formula  system  method  remark  result
amorphous HfO2 with 6.7 OH per nm²  reaction O-H* + HfCl4 → O-HfCl3* + HCl at a full inhibitor layer of benzenethiol (bound by PhSH + OH* → C6H5S* + H2O; 4.2 per nm²), 1.19 nm² cell, gas at 10 Pa  transition-state theory on optB88-vdW//r2SCAN+rVV10  not checked against measurements; from a constrained structure, not a true saddle; one patch of a glass that a learned potential made; other bonds change too; with estimated vibrations  log10 of the site-normalized net reaction rate in s⁻¹ at 150 °C, with competing channels neglected -16.3; log10 of the site-normalized net reaction rate in s⁻¹ at 250 °C, with competing channels neglected -13.4; log10 of the site-normalized net reaction rate in s⁻¹ at 350 °C, with competing channels neglected -11.4
clean Cu(111)  reaction [C2F3O2]* + Ru(tmm)(CO)3 → [C2F3O2]Ru(tmm)(CO)2* + CO (Ru(tmm)(CO)3 = tricarbonyl(trimethylenemethane)ruthenium) at a full inhibitor layer of CF3COOH (bound by CF3COOH → C2O2F3* + ½ H2; 6.1 per nm²), less one molecule per cell,, lateral cell area 1.48 nm², under 10 Pa of gas  transition-state theory on optB88-vdW//r2SCAN+rVV10  not checked against measurements; no saddle was found; the products lie above the transition state; with estimated vibrations  log10 of the site-normalized net reaction rate in s⁻¹ at 150 °C, with competing channels neglected -19.1; log10 of the site-normalized net reaction rate in s⁻¹ at 250 °C, with competing channels neglected -15.5; log10 of the site-normalized net reaction rate in s⁻¹ at 350 °C, with competing channels neglected -13.1
methylated amorphous SiO2 with 2.8 Si-CH3/nm² and 1.4 OH/nm² (model of SiOCH)  reaction [C2H3O2]* + Ru(C6H6)(chd) → [C2H3O2]Ru(C6H6)* + chd (Ru(C6H6)(chd) = (benzene)(1,3-cyclohexadiene)ruthenium) at a full inhibitor layer of acetic acid (bound by AcOH + OH* → C2H3O2* + H2O; 0.7 per nm²), lateral cell area 1.45 nm², under 10 Pa of gas  transition-state theory on optB88-vdW//r2SCAN+rVV10  not checked against measurements; from a constrained structure, not a true saddle; one patch of a glass that a learned potential made; the products lie above the transition state; the separated products may be too high; the slab may have a lower form; with estimated vibrations  log10 of the site-normalized net reaction rate in s⁻¹ at 150 °C, with competing channels neglected -32.3; log10 of the site-normalized net reaction rate in s⁻¹ at 250 °C, with competing channels neglected -25.8; log10 of the site-normalized net reaction rate in s⁻¹ at 350 °C, with competing channels neglected -21.4
pristine (100) surface of TiN  reaction SiMe(NMe2)3 → SiMe(NMe2)2* + NMe2* (SiMe(NMe2)3 = tris(dimethylamino)(methyl)silane), lateral cell area 1.16 nm², under 10 Pa of gas  transition-state theory on optB88-vdW//r2SCAN+rVV10  r2SCAN+rVV10 missed its lab check on sticking probabilities; the product can fall back, so it assumes a further step that takes 1 s  log10 of the site-normalized net reaction rate in s⁻¹ at 150 °C, with competing channels neglected -5.2; log10 of the site-normalized net reaction rate in s⁻¹ at 250 °C, with competing channels neglected -7.8; log10 of the site-normalized net reaction rate in s⁻¹ at 350 °C, with competing channels neglected -9.5; log10 of the site-normalized net reaction rate in s⁻¹ at 450 °C, with competing channels neglected -10.7
a-Al2O3 with a surface OH coverage of 7.2 per nm²  reaction [CHO2]* + Mo(CO)6 → [CHO2]Mo(CO)5* + CO at a full inhibitor layer of HCOOH (bound by HCOOH + OH* → CHO2* + H2O; 4.5 per nm²), lateral cell area 1.11 nm², under 10 Pa of gas  transition-state theory on rev-vdW-DF2//r2SCAN+rVV10  not checked against measurements; one patch of a glass that a learned potential made; the slab has a lower form; with estimated vibrations  log10 of the site-normalized net reaction rate in s⁻¹ at 150 °C, with competing channels neglected -10.8; log10 of the site-normalized net reaction rate in s⁻¹ at 250 °C, with competing channels neglected -8.7; log10 of the site-normalized net reaction rate in s⁻¹ at 350 °C, with competing channels neglected -7.2
clean W(110)  reaction MoCp2H2 → MoH(C5H5)2* + H* (MoCp2H2 = bis(cyclopentadienyl)dihydridomolybdenum) at a full inhibitor layer of bis(dimethylamino)dimethylsilane (bound by SiMe2(NMe2)2 → SiC4H12N* + C2H6N*; 1.3 per nm²), less one molecule per cell,, lateral cell area 1.48 nm², under 10 Pa of gas  transition-state theory on r2SCAN+rVV10  not checked against measurements; assumes that the H is carried off; with estimated vibrations  log10 of the site-normalized net reaction rate in s⁻¹ at 150 °C, with competing channels neglected 4.2; log10 of the site-normalized net reaction rate in s⁻¹ at 250 °C, with competing channels neglected 4.2; log10 of the site-normalized net reaction rate in s⁻¹ at 350 °C, with competing channels neglected 4.1
clean Co(0001)  reaction [C5H7O2]* + Ru(tmm)(CO)3 → [C5H7O2]Ru(tmm)(CO)2* + CO (Ru(tmm)(CO)3 = tricarbonyl(trimethylenemethane)ruthenium) at a full inhibitor layer of acetylacetone (enol) (bound by Hacac → C5H7O2* + ½ H2; 2.7 per nm²), lateral cell area 1.47 nm², under 10 Pa of gas  transition-state theory on r2SCAN+rVV10  not checked against measurements; an unconfirmed saddle; the separated products may be too high; with estimated vibrations  log10 of the site-normalized net reaction rate in s⁻¹ at 150 °C, with competing channels neglected -19.5; log10 of the site-normalized net reaction rate in s⁻¹ at 250 °C, with competing channels neglected -16.0; log10 of the site-normalized net reaction rate in s⁻¹ at 350 °C, with competing channels neglected -13.6
bare Ru(0001)  reaction HfCp(NMe2)3 → C11H22HfN3* + H* (by C-H scission; HfCp(NMe2)3 = (cyclopentadienyl)tris(dimethylamido)hafnium) at a full inhibitor layer of butylamine (bound by BuNH2 → C4H10N* + ½ H2; 2.5 per nm²), 1.57 nm² cell, gas at 10 Pa  transition-state theory on r2SCAN+rVV10  not checked against measurements; assumes that the H is carried off; the inhibitors move aside, over an unknown barrier; with estimated vibrations  log10 of the site-normalized net reaction rate in s⁻¹ at 150 °C, with competing channels neglected -9.8; log10 of the site-normalized net reaction rate in s⁻¹ at 250 °C, with competing channels neglected -9.3; log10 of the site-normalized net reaction rate in s⁻¹ at 350 °C, with competing channels neglected -8.9
Cu2O(100) with 5.6 bridging OH/nm² (model of native copper oxide)  reaction O-H* + RuCp2 → O-Ru(C5H5)* + CpH (RuCp2 = bis(cyclopentadienyl)ruthenium), lateral cell area 1.43 nm², under 10 Pa of gas  transition-state theory on r2SCAN+rVV10  this method missed its lab check on sticking probabilities; with estimated vibrations  log10 of the site-normalized net reaction rate in s⁻¹ at 150 °C, with competing channels neglected -13.7; log10 of the site-normalized net reaction rate in s⁻¹ at 250 °C, with competing channels neglected -11.0; log10 of the site-normalized net reaction rate in s⁻¹ at 350 °C, with competing channels neglected -9.2; log10 of the site-normalized net reaction rate in s⁻¹ at 450 °C, with competing channels neglected -7.8
pristine (110) surface of NiAl  reaction RuCp2 → C10H9Ru* + H* (by C-H scission; RuCp2 = bis(cyclopentadienyl)ruthenium), lateral cell area 0.92 nm², under 10 Pa of gas  transition-state theory on rev-vdW-DF2//r2SCAN+rVV10  this method missed its lab check on sticking probabilities; assumes that the H is carried off  log10 of the site-normalized net reaction rate in s⁻¹ at 150 °C, with competing channels neglected -2.2; log10 of the site-normalized net reaction rate in s⁻¹ at 250 °C, with competing channels neglected -1.7; log10 of the site-normalized net reaction rate in s⁻¹ at 350 °C, with competing channels neglected -1.3; log10 of the site-normalized net reaction rate in s⁻¹ at 450 °C, with competing channels neglected -1.0
a-TiO2 with a surface OH coverage of 4.1 per nm²  reaction O-[C6H11]* + MoCl5 → O-MoCl4* + [C6H11]Cl at a full inhibitor layer of 3-hexyne (bound by hexyne + H* → C6H11*; 2.7 per nm²), less one molecule per cell,, lateral cell area 1.46 nm², under 10 Pa of gas  transition-state theory on rev-vdW-DF2//r2SCAN+rVV10  not checked against measurements; an unconfirmed saddle; one patch of a glass that a learned potential made; the separated products may be too high; with estimated vibrations  log10 of the site-normalized net reaction rate in s⁻¹ at 250 °C, with competing channels neglected -4.1; log10 of the site-normalized net reaction rate in s⁻¹ at 400 °C, with competing channels neglected -3.5; log10 of the site-normalized net reaction rate in s⁻¹ at 550 °C, with competing channels neglected -3.1
clean Mo(110)  reaction [C5H7O2]* + Mo(C6H6)2 → [C5H7O2]Mo(C6H6)* + C6H6 at a full inhibitor layer of acetylacetone (enol) (bound by Hacac → C5H7O2* + ½ H2; 3.3 per nm²), lateral cell area 1.54 nm², under 10 Pa of gas  transition-state theory on r2SCAN+rVV10  not checked against measurements; a structure isn't fully relaxed; from a constrained structure, not a true saddle; the separated products may be too high; the true top may be higher; with estimated vibrations  log10 of the site-normalized net reaction rate in s⁻¹ at 150 °C, with competing channels neglected -19.4; log10 of the site-normalized net reaction rate in s⁻¹ at 250 °C, with competing channels neglected -15.1; log10 of the site-normalized net reaction rate in s⁻¹ at 350 °C, with competing channels neglected -12.2
Cl/Si(100)-(2×1) at one Cl per dimer atom  reaction Cl* + SiH4 → H* + SiH3Cl, lateral cell area 1.18 nm², under 10 Pa of gas  transition-state theory on rev-vdW-DF2//r2SCAN+rVV10  this method missed its lab check on sticking probabilities  log10 of the site-normalized net reaction rate in s⁻¹ at 150 °C, with competing channels neglected -15.3; log10 of the site-normalized net reaction rate in s⁻¹ at 250 °C, with competing channels neglected -12.0; log10 of the site-normalized net reaction rate in s⁻¹ at 350 °C, with competing channels neglected -9.8; log10 of the site-normalized net reaction rate in s⁻¹ at 450 °C, with competing channels neglected -8.1
amorphous Si3N4 surface with 4.3 NH2 nm⁻² and 4.3 NH nm⁻²  reaction [C4H11N]* + MoCl5 → [C4H11N]·MoCl5 at a full inhibitor layer of butylamine (bound by BuNH2 → C4H11N*; 1.7 per nm²), lateral cell area 1.16 nm², under 10 Pa of gas  transition-state theory on HSE06-D3(BJ)//r2SCAN+rVV10  not checked against measurements; an unconfirmed saddle; its edge-sharing tetrahedra may be unusually reactive; its electronic state is in doubt; one patch of a glass that a learned potential made; the slab has a lower form; with estimated vibrations  log10 of the site-normalized net reaction rate in s⁻¹ at 250 °C, with competing channels neglected -5.3; log10 of the site-normalized net reaction rate in s⁻¹ at 400 °C, with competing channels neglected -1.2; log10 of the site-normalized net reaction rate in s⁻¹ at 550 °C, with competing channels neglected 1.4
a-Ta2O5 with a surface OH coverage of 4.7 per nm²  reaction [C2H5O]* + HfCl4 → Cl* + [C2H5O]HfCl3 at a full inhibitor layer of ethanol (bound by EtOH + OH* → C2H5O* + H2O; 4.7 per nm²), less one molecule per cell,, lateral cell area 1.27 nm², under 10 Pa of gas  transition-state theory on optB88-vdW//r2SCAN+rVV10  not checked against measurements; an upper limit; one patch of a glass that a learned potential made; the slab has a lower form; with estimated vibrations  log10 of the site-normalized net reaction rate in s⁻¹ at 150 °C, with competing channels neglected 4.1; log10 of the site-normalized net reaction rate in s⁻¹ at 250 °C, with competing channels neglected 4.0; log10 of the site-normalized net reaction rate in s⁻¹ at 350 °C, with competing channels neglected 4.0
hydroxylated m-ZrO2(-111) with 4.5 × 10¹⁴ bridging OH/cm²  reaction BuPO3H2 → O2P(OH)Bu* + H* (by O-H scission; BuPO3H2 = butylphosphonic acid), lateral cell area 1.33 nm², under 10 Pa of gas  transition-state theory on optB88-vdW//r2SCAN+rVV10  r2SCAN+rVV10 missed its lab check on sticking probabilities; a lower path may exist; includes a rearrangement of the surface; the product can fall back, so it assumes a further step that takes 1 s; the product is barely a minimum  log10 of the site-normalized net reaction rate in s⁻¹ at 150 °C, with competing channels neglected -0.1; log10 of the site-normalized net reaction rate in s⁻¹ at 250 °C, with competing channels neglected 0.0; log10 of the site-normalized net reaction rate in s⁻¹ at 350 °C, with competing channels neglected 0.0; log10 of the site-normalized net reaction rate in s⁻¹ at 450 °C, with competing channels neglected -0.1